Computed values

C₁₄H₈S₂ (P2₁/c) by rVV10 (remark: doubtful: two programs disagree under rVV10) => CBM effective mass 2.26 mₑ
LuScO₃ (R3c) by optB88-vdW (remark: doubtful) => orientationally averaged effective hole mass (harmonic average) 1.512 mₑ
K₂NaSbO₄ (I4̄) by DFT-PBEsol => Voigt–Reuss–Hill shear modulus 8.04 GPa, Young's modulus (Voigt–Reuss–Hill average) 22.12 GPa, C11 75.27 GPa, C12 18.11 GPa, C13 31.00 GPa
Ti₃Pd₂PtIn₃ (P6̄2m) by DFT-HSE06 => cell volume per atom 17.5 A^3/atom
Hg₃Cd₅S₇Se (P3m1) by DFT-PBEsol (remark: without LO-TO splitting) => highest Γ-point phonon frequency 292 cm⁻¹
BaIrGa2 (Cmmm) by BEEF-vdW (remark: doubtful: it includes the strain energy of another functional's geometry) => heat of formation -0.44 eV per atom
Ti₅In₄Si (P4/mmm) by DFT-r2SCAN => mass density 6.686 g/cc, mean nearest-neighbor separation 2.861 angstrom, a-axis length 2.934 angstrom, lattice parameter c 20.96 angstrom, average Si-site bond length (12 nearest neighbors) 2.772 angstrom
ZrCo₂In (Fm3̄m) by rev-vdW-DF2+SOC => magnetic moment 0.25 μB/atom